Simulation summary

* Si, B–In defect pair (B_{Si}–In_{Si}), in its lowest form at each charge: DFT (r2SCAN) lowest principal value of the force dipole tensor at defect charge q = -1, Fermi level at the top of the valence band (positive when it dilates the crystal) -6.2 eV, middle eigenvalue of the elastic dipole tensor, charge state -1, EF at the valence band maximum (positive for lattice expansion) -1.4 eV, highest principal component of the elastic dipole tensor, P_max (charge state -1, Fermi level at the valence band maximum, positive for expansion of the host) -1.4 eV
* the aqueous equilibrium [TaOF3(OH)(H2O)]⁻ + HF ⇌ [TaF4(OH)2]⁻ + H2O: PBE0-D3(BJ)/SMD//B3LYP-D4 with no outer waters (remark: not checked against measurements, and ωB97M-V/SMD's mean absolute error on binding constants is 8.1 log units) log_10 K (25 °C) 9.9
* halite-type GaN with ytterbium replacing 25% of the host cations, stress-free, one quasi-random Ga36Yb12N48 cell: r2SCAN+rVV10 cell volume divided by the number of cation sites 21.38 Å^3
* α-quartz SiO2 (P3_221), Si-site Ag, charge 0, spin 1/2, about C2 symmetry, nucleus: Si with 4 O at 1.60 to 1.62 Å, 3.6 Å from the atom with the most spin, mean of 2 alike: hybrid DFT (HSE06) (remark: HSE06, which gave the structure, may spread the hole too far; the isotropic part lacks core polarization) ²⁹Si Fermi contact term -7.25 MHz, anisotropic ²⁹Si hyperfine constant b (A∥ = a + 2b) -0.51 MHz
* baddeleyite-type HfO2, N–H defect pair (N_{O}–H_{i}), on the O site with 4 Hf neighbours at a mean 2.20 Å, net spin 1 μB at charge -1 and 0 μB at charge -2, in a metastable form at charge -1: DFT (r2SCAN) (remark: one charge is never the lowest (negative U); the pair isn't bound at some charges) generalised configuration coordinate offset ΔQ between the -1 and -2 charge states 3.62 amu^½ Å, largest shift in atomic position between the relaxed -1 and -2 charge states 0.51 angstrom
* the reaction NH2* → NH* + H* on Al-terminated Al3Ti(110): rev-vdW-DF2 d(N–H) at the transition state for the bond being cleaved 1.43 angstrom, rigid-slab imaginary frequency at the first-order saddle point, given as a positive number 1270 cm⁻¹, net QTAIM charge on the adsorbate in the transition state -1.46 e, ΔZPE‡ (forward) -0.19 eV
* gas-phase ion-pair formation e⁻ + GeCl2(NCMe) → GeCl(NCMe)⁺ + Cl⁻ + e⁻, NCMe: acetonitrile: PBE0-D3(BJ)//ωB97X-D3(BJ) (remark: not checked against measurements) 0 K thermochemical limit for the reaction 6.52 eV
* hydroxylated wurtzite ZnO(0001), OH_br density = 5.6 nm⁻² (br = bridging), reaction O-ZnEt* + O3 → O-Zn(OOOEt)* (oxidant's insertion; following O-H* + ZnEt2 → O-ZnEt* + C2H6; the grafted Zn is bonded to one O and one OH of the surface), 1.08 nm² cell: r2SCAN+rVV10 (remark: not checked against measurements; the polar slab has an unscreened field) product energy referenced to the separated reactants -3.17 eV
* low-density a-InGaZnO4 (ρ = 5.24 g/cm³), H atom (neighbours Ga at 1.69 Å (which has 3 O), Ga at 1.82 Å (2 O); nearest O at 2.59 and 2.74 Å) at an O vacancy holding one H (charge -1; as H on metal; the missing O was bonded to 2 Ga and 1 Zn; nearest metals Ga at 1.7 Å, Ga at 1.8 Å, Zn at 3.1 Å, Zn at 3.3 Å and In at 3.4 Å): HSE06 on r2SCAN geometries (remark: such values missed their lab check, which had only other elements; a learned potential made the glass; metals trap two of the electrons, and in HSE06 such forms are almost never as stable as charge +1) NQCC C_Q for ²H 0.059 MHz, electric field gradient asymmetry parameter 0.37
* cubic Pt (Fm-3m), in shear on (001) along [100], other stresses relaxed: DFT (r2SCAN) (remark: a lower, probably false magnetic state was set aside) energy increase ΔE relative to the unsheared crystal at 1.4% shear strain 0.5 meV/atom, energy increase ΔE relative to the unsheared crystal at 2.4% shear strain 1.4 meV/atom, energy increase ΔE relative to the unsheared crystal at 3% shear strain 1.9 meV/atom, energy increase ΔE relative to the unsheared crystal at 3.5% shear strain 2.6 meV/atom, energy increase ΔE relative to the unsheared crystal at 4.4% shear strain 3.7 meV/atom, energy increase ΔE relative to the unsheared crystal at 4.7% shear strain 4.2 meV/atom
* tetragonal ZrO2:Ce (P42/nmc, Ce at 12.5% of cations), stress-free, one quasi-random Zr28Ce4O64 cell: DFT (PBEsol) (remark: the same calculation in r2SCAN+rVV10 missed its lab check) orientationally averaged static dielectric constant, clamped cell 47.7, lowest principal static dielectric constant at constant strain 22.8, ε2^S (static, ε1^S ≤ ε2^S ≤ ε3^S, principal values) 57.6, largest principal static dielectric constant at fixed strain 62.8
* splitting of a free CrF3 molecule into neutral CrF2 and F fragments: r2SCAN-D4//ωB97X-D3(BJ) (remark: not checked against measurements) BDE(0 K) 4.86 eV
* Si substituting for Ni at the coincidence interface of Pnma NiSi(010) with Ta-terminated WC-type TaN(0001), one antisite atom per 1.42 nm², matched at 5:19 surface cells, rotated by 7.4°, TaN strained by 3.5% and -3%: DFT (r2SCAN) (remark: this method missed its lab check; an idealized interface, with no sites tried inside the TaN; a lower, rearranged form on a fracture surface isn't counted; the host has moments that may be an artifact; the conductor would break within itself first) per-antisite change in the ideal work of separation (Rice–Wang), NiSi fracture surface, negative if embrittling -0.43 eV, change in work of separation normalized by interface area, antisite atom on the NiSi fracture surface -0.05 J m-2
* electron-induced loss of a singly charged hydrogen cation from gas-phase SiH(SH) leaving neutral Si(SH) and 2 free electrons: r2SCAN-D4//ωB97X-D3(BJ) (remark: not checked against measurements) 0 K thermochemical limit for the reaction 16.65 eV
* an isolated pair of neutral B and Cs atoms, lowest electronic state found, spin-unrestricted: scalar-relativistic ωB97M-V (remark: the basis may hold a barely bound electron too tightly; unlike r2SCAN's) N↑ − N↓ at 0.15 Å separation 2
* *CH3C(CH)(CH3)NH2 → *CH3C(C)(CH3)NH2 + *H over Ni(111): RPBE//rev-vdW-DF2 (remark: not checked against measurements) reaction energy with each species adsorbed separately -0.22 eV